compound, space group, theory, density of electronic states g(E) within roughly 0.4 eV on either side of the Fermi level [states/eV per atom]
ordered Mg₀.₂₅Cd₀.₇₅B₂, #191, DFT-LDA, 0.229